Calculated properties

rev-vdW-DF2//r2SCAN+rVV10 run on bare (0001) face of ruthenium, reaction Si(nPr)Cl3 → SiC3H7* + Cl* + Cl* + Cl* (Si(nPr)Cl3 = trichloro(propyl)silane), 1.01 nm² cell (remark: r2SCAN+rVV10 missed its lab check on barriers) finished: surface reaction barrier starting from the adsorbed state = 0.59 eV, TS energy relative to separated reactants = -0.24 eV
TASK run on hydrogen interstitial (H_i) in the vicinity of the monolayer MoS2/a-HfO2 interface, 0.2 Å into the amorphous HfO2 from interface 1, bonded to 1 O at charge +1, bonded to 1 Hf at charge -1 (remark: one site in one model; one charge is only metastable; the same calculation in HSE06 missed its lab check) finished: CTL (+1/-1) referenced to the VBM of single-layer MoS2 = 2.56 eV
PBE0-D3(BJ)//ωB97X-D3(BJ) run on gas-phase ion-pair dissociation e⁻ + NiO2 → NiO⁺ + O⁻ + e⁻ (remark: not checked against measurements; a ground state's spin is unsure) finished: thermochemical reaction threshold ΔE(0 K) = 10.79 eV
r2SCAN+rVV10//rev-vdW-DF2 run on CO* on RuAl(100) (Al-terminated) with 5.6 I per nm² pre-adsorbed, 1.07 nm² cell (remark: the same calculation in rev-vdW-DF2 missed its lab check on clean surfaces; the surface itself rearranges) finished: E_ads (negative if bound) = -1.18 eV, adsorption energy relative to that on the clean surface (positive = destabilized) = -0.32 eV